DFT results

RuCu3O4 (P2/m)
functional: r²SCAN
heat of formation: -0.77 eV per atom

SnHf2O5 (P21/c)
functional: r2SCAN+rVV10
heat of formation: -3.24 eV per atom

Pt2Ni2Fe (P4/m)
functional: r²SCAN
heat of formation: -0.20 eV per atom

Ag2Mo3Si5 (Cccm)
functional: r²SCAN
heat of formation: 0.21 eV per atom

GaCu2Ge (P21/m), NM calculation
functional: r²SCAN
heat of formation: -0.04 eV per atom

Sn2Hg3Cs2 (P-43m)
functional: r²SCAN
heat of formation: -0.19 eV per atom

Co4Fe4C (I4/mmm)
functional: r²SCAN
heat of formation: 0.05 eV per atom

NiHfTe4 (P-3m1)
functional: r2SCAN+rVV10
heat of formation: -0.58 eV per atom

K2Co3(P2O7)2·2H2O (P21/c)
functional: r2SCAN+U
heat of formation: -2.05 eV per atom

NaSr5Ni5O15 (P1)
functional: r2SCAN+U
heat of formation: -1.86 eV per atom

Cu3Y2As4 (R-3m)
functional: r2SCAN+rVV10
heat of formation: -0.62 eV per atom

RaRuO3 (Pm-3m)
functional: r²SCAN
heat of formation: -1.90 eV per atom

AgBaSb (P63/mmc)
functional: r2SCAN+rVV10
heat of formation: -0.93 eV per atom

InCuXeBr4 (I-4)
functional: r2SCAN+rVV10
heat of formation: -0.62 eV per atom

Be3Ir (Pmmn)
functional: GGA-PBEsol
heat of formation: -0.48 eV per atom

ZnSiP2 (P-4m2)
functional: LAK
heat of formation: -0.39 eV per atom
expt.: ZnSiP2 (I-42d): formation enthalpy = -123.9 kJ/mol

Mn2Zn9Cd4Ge3S18 (P3m1)
functional: r²SCAN
heat of formation: -0.79 eV per atom

WMn2F7 (C2)
functional: r2SCAN+U
heat of formation: -2.74 eV per atom

TcClF3 (P42/mnm)
functional: r2SCAN+rVV10
heat of formation: -1.97 eV per atom

NiPd2Ag2 (R-3m)
functional: r²SCAN
heat of formation: 0.00 eV per atom

Cu2RhO2F (P-1)
functional: r2SCAN+U
heat of formation: -1.02 eV per atom

Mn2F7 (Cmmm)
functional: r2SCAN+U
heat of formation: -2.57 eV per atom

HgNi5O6 (R-3m)
functional: r2SCAN+U
heat of formation: -1.09 eV per atom

Zr3BN5 (P2/m)
functional: r²SCAN
heat of formation: -1.57 eV per atom